Computed values

When TlLa2Cl7 in C2/m is calculated with r²SCAN+rVV10, the nearest-neighbour La–Cl distance is 2.79 Å and the nearest-neighbour Tl–Cl distance is 3.20 Å.

When tetragonal LaPd2SnP in P4/nmm is calculated with r2SCAN, the average Bader volume of La is 21.4 Å3, the average Bader volume of Pd is 19.4 Å3, the average Bader volume of Sn is 21.8 Å3 and the average Bader volume of P is 18.1 Å3.